compound; symmetry; case; method; result
ordered Ba0.5Ca0.5Cu4As2; #12; at the lattice parameters of BaCaCu8P4; DFT (PBEsol); N(E) within ~0.4 eV of EF 0.340 states/eV per atom
Hf3Ge3S2Se10; #8; -; r²SCAN+D3(BJ); N(E) within ~0.4 eV of EF 0.132 states/eV per atom
TaFeTe2; #156; 120° spin spiral; rVV10; "N(E) within ~0.4 eV of EF 0.664 states/eV per atom; largest single-site spin moment (m_max) 0.859 Bohr magnetons; total energy with respect to the ferromagnetically initialised state -3.684 meV per Fe atom"
Hf4NiPd7Sn4; #215; -; hybrid DFT (HSE06); N(E) within ~0.4 eV of EF 0.286 states/eV per atom